DFT results

## the reaction Sc(acac)3* + H* → Sc(acac)2* + Hacac* on Sc/Si-terminated ScSi(010) (axes c < a < b), Hacac: acetylacetone (enol), acac: acetylacetonate
rev-vdW-DF2 results
Sc-O distance in the transition state (breaking bond): 4.11 Å
O-H distance in the transition state (forming bond): 1.32 Å
magnitude of the transition state's imaginary frequency (rigid slab): 1192 cm-1
net Bader charge on the adsorbate in the transition state: -2.52 e
zero-point correction to the forward barrier: -0.02 eV